Within DLPNO-CCSD(T)/CBS//B3LYP-D4 plus ωB97M-V/SMD solvation with no outer waters, the reaction of the [Al(C3H2O4)(H2O)4]⁺ cation with the C3H2O4²⁻ dianion in water to produce [Al(C3H2O4)2(H2O)2]⁻ plus 2 H2O (ligand, in any protonation state: malonate) (remark: the same calculation in ωB97M-V/SMD missed its lab check; the method's mean absolute error on like measurements is 9.5 log units) is found to have a log₁₀ K_bind (25 °C) of 20.1. Within rev-vdW-DF2, the band of the symmetric Si-Cl stretch of Cl bonded to Si (mixed with the Si-Si stretch of SiH bonded to two Cl and Si; one mode per cell) at the reacting site after the step SiH2Cl2(g) → SiHCl2* + H* (at two neighbouring top atoms (bare Si and bare Si)) on otherwise hydrogen-terminated Si(111) surface (1.2 nm² cell) (remark: not checked against measurements; the product may have lower forms) is found to have an integrated IR absorption intensity per cell, polarised along the surface normal of 19 km/mol. Si(nPr)(OMe)3 adsorbed on amorphous SiO2 with 4.1 F per nm² (coverage 0.69 per nm², intact) was studied in rev-vdW-DF2//r2SCAN+rVV10 (remark: not checked against measurements; one small patch, and a learned potential made the glass; the surface is metastable, as it has a lower form), where its adsorbate binding energy Eb (more negative = stronger binding) equals -0.70 eV. Within transition-state theory on HSE06-D3(BJ)//r2SCAN+rVV10, the reaction CH3(g) + H* → CH4(g) (abstraction by a radical) at a surface C atom at a step's edge on stepped H-terminated 4H-SiC(0001) surface with bilayer-high steps (2.62 nm² cell) (remark: r2SCAN+rVV10 missed its lab check on barriers) is found to have a lg(r/s⁻¹) per free surface site, gas → TS, 1 Torr, 1100 °C of 2.7, a lg(r/s⁻¹) per free surface site, gas → TS, 1 Torr, 1350 °C of 3.0 and a lg(r/s⁻¹) per free surface site, gas → TS, 1 Torr, 1600 °C of 3.2. Within r2SCAN + Boltzmann transport with a constant mean free path, SnNb3S6 (P63/mcm) (r2SCAN structure) (remark: not checked against measurements) is found to have an orbital magnetoresistance with the field perpendicular to the current (three-axis average, field × mean free path = 100 T nm) of 2.1 %, an orbital magnetoresistance with the field perpendicular to the current (three-axis average, field × mean free path = 1000 T nm) of 54 %, a relative resistivity change from orbital motion in a longitudinal magnetic field, averaged over three axes at Bℓ = 100 T nm of 0.24 % and a relative resistivity change from orbital motion in a longitudinal magnetic field, averaged over three axes at Bℓ = 1000 T nm of 1.3 %. Within HISS, interstitial molecular O2 in amorphous indium zinc oxide (In:Zn = 2:1) (at a site beside a void where it rests at charge 0 as a triplet O2 molecule, with O bonded to Zn at 2.18 Å, In at 2.62 Å, and O bonded to In at 2.59 Å) (remark: a learned potential made the glass; not checked against measurements, and a related check on crystals missed; one site in one model; includes a lasting rearrangement of the glass) is found to have an E_CBM - E(0/-1) of 1.60 eV and an E_CBM - E(-1/-2) of 0.40 eV. An Er_Ga center in indium gallium zinc oxide (R3m) (ordered model, neutral, 1e20 defects/cm³) was studied in r2SCAN + T-matrix and Boltzmann transport (remark: this method missed its lab check; the real, disordered material conducts heat much less well), where its avg. phonon-defect scattering rate (ΔIFC only, f = 0.5 THz) equals 0.0033 ns⁻¹, its avg. phonon-defect scattering rate (ΔIFC only, f = 1 THz) equals 0.057 ns⁻¹, its avg. phonon-defect scattering rate (ΔIFC only, f = 1.5 THz) equals 0.35 ns⁻¹, its avg. phonon-defect scattering rate (ΔIFC only, f = 2 THz) equals 2.3 ns⁻¹, its avg. phonon-defect scattering rate (ΔIFC only, f = 3 THz) equals 28 ns⁻¹ and its avg. phonon-defect scattering rate (ΔIFC only, f = 4 THz) equals 29 ns⁻¹. Within DD-PBE0, substitutional F at the O site in a-InGaZnO with In:Ga:Zn = 3:2:1 (mean over sites, Fermi level at the conduction band minimum, against ½F2 and ½O2) (remark: a learned potential made the glass; not checked against measurements) is found to have an energy required to form the defect in charge state +1 of -0.61 eV.